Calculated properties

| Compound | System | Method | Remark | Result |
|---|---|---|---|---|
| freestanding (-101)-oriented monoclinic Hf$_{0.5}$Zr$_{0.5}$O$_2$ (P21/c) thin film with a thickness of 7 cation layers | Hf and Zr in alternate planes, bare | r2SCAN+rVV10 | not checked against measurements | avg. bond length (cation layer no. 1 from the surface, top/bottom avg.) 2.037 Å; avg. bond length (cation layer no. 2 from the surface, top/bottom avg.) 2.130 Å; avg. bond length (cation layer no. 3 from the surface, top/bottom avg.) 2.154 Å; avg. bond length (cation layer no. 4 from the surface, top/bottom avg.) 2.132 Å |
| Yb-doped polar orthorhombic HfO$_2$ (Pca2₁) with Yb on 12.5% of cation sites and charge-compensating vacancies on 3.12% of O sites | stress-free, one quasi-random Hf28Yb4O62 cell, uniform polarization reversal with oxygen crossing the cation planes, through Pbcm | r2SCAN | the same calculation in r2SCAN+rVV10 missed its lab check; real films switch at far lower fields | ideal coercive field from the steepest point of the switching energy profile, forward 25.2 MV/cm; intrinsic coercive field for backward switching, from the steepest slope of the energy path 31.3 MV/cm |
| β-Si3N4(0001) with 6.0 OH and 6.0 NH per nm² | etch step (*N)2(*NH)SiF + HF(g) → (*N)(*NH)SiF2 + *NH (HF breaking the Si-N back bond (to *N)), 1.50 nm² cell | r2SCAN+rVV10 | one edge is a state of the slab's back; the surface is metastable, as it has a lower form | HOMO level of the slab before the etch step (E$_{vac}$ = 0) -6.56 eV; E$_{LUMO}$ (slab, before reaction, vs. vacuum) -1.94 eV |
| Si-I | Ge-vacancy complex (Ge$_\text{Si}$–V$_\text{Si}$), net spin 1 μB at charge +1 and 0 μB at charge 0 | HSE06 | the spin is unsure | total mass-weighted distortion ΔQ (+1/0) 6.34 amu^½ Å; maximum displacement of any atom between the q = +1 and q = 0 geometries 0.55 Å |